First-principles data

Q: What does r2SCAN+rVV10 give for VNiGa in #107?
A: The density of states within about 0.2 eV of the Fermi level is 0.651 states/eV per atom and the mean Fermi velocity is 2.902 10⁵ m/s.

Q: What does LDA give for the (001) surface of YNi4Sn6 in I-42m (9.3 Å film)?
A: The density of states within about 0.2 eV of the Fermi level is 0.591 states/eV per atom.

Task: estimate the LDA result for an ultrathin sheet of NbMo₄SSe₉ in #8 (thickness of 2 layers).
Answer: density of states within about 0.2 eV of the Fermi level 0.376 states/eV per atom

Task: estimate the PBEsol result for the (110) surface plane of Nb₃SiN in #63 (12.5 Å thick film).
Answer: density of states within about 0.2 eV of the Fermi level 0.625 states/eV per atom

Task: estimate the v2-sregTM result for the (001) surface plane of ZrInSn in #63 (6.2 Å thick film).
Answer: density of states within about 0.2 eV of the Fermi level 0.710 states/eV per atom

Task: estimate the HSE06 result for Sc₄RhPd₂Au in #166.
Answer: density of states within about 0.2 eV of the Fermi level 0.483 states/eV per atom

Q: What does r2SCAN give for the (001) surface of Zr2Ag4Zn3 in Fmmm (6.7 Å film)?
A: The density of states within about 0.2 eV of the Fermi level is 0.777 states/eV per atom.

Q: What does r2SCAN give for the (001) surface plane of eta-AuSn₄ in #68 (6.5 Å thick film) (remark: doubtful)?
A: The density of states within about 0.2 eV of the Fermi level is 0.545 states/eV per atom.

Q: What does HSE06 give for the (10-10) surface of CaY2Ag6 in P6/mmm (7.0 Å film)?
A: The density of states within about 0.2 eV of the Fermi level is 0.384 states/eV per atom.

Task: estimate the r2SCAN result for La₂BiS in #166.
Answer: density of states within about 0.2 eV of the Fermi level 0.488 states/eV per atom and mean Fermi velocity 4.622 10⁵ m/s

Task: estimate the HSEsol result for the (10-10) surface of CrFe3Sb4 in P-3m1 (3.4 Å film).
Answer: density of states within about 0.2 eV of the Fermi level 0.221 states/eV per atom, spin polarisation near the Fermi level -14.73 % and largest spin moment on one atom 3.995 μB

Q: What does LDA give for the (112̄0) surface plane of PtPd in #187 (6.8 Å thick film) (remark: doubtful)?
A: The density of states within about 0.2 eV of the Fermi level is 1.963 states/eV per atom.

Q: What does BEEF-vdW give for a slab cut parallel to the (111) plane of Fr₂WBr₆ (film thickness ~12 Å, plane indexed on the ordered lattice, Cl replacing the outermost Br atoms)?
A: The density of states within about 0.2 eV of the Fermi level is 1.601 states/eV per atom.

Q: What does HSE06 give for the (110) surface of Rh8Cu in I4/mmm (16.9 Å film)?
A: The density of states within about 0.2 eV of the Fermi level is 1.018 states/eV per atom.

Q: What does PBEsol+SOC give for the (100) surface plane of UCuPO in #129 (3.7 Å thick film) (remark: doubtful: the cells may be in different spin or electronic states, so their differences needn't come from the stated change)?
A: The density of states within about 0.2 eV of the Fermi level is 1.284 states/eV per atom, the largest spin moment on one atom is 1.574 μB and the largest orbital moment on one atom, in size is 1.797 μB.

Q: What does WC give for the (112̄0) surface plane of RuCoNi₂ in #187 (5.1 Å thick film)?
A: The density of states within about 0.2 eV of the Fermi level is 1.603 states/eV per atom, the spin polarisation near the Fermi level is -42.49 % and the largest spin moment on one atom is 1.942 μB.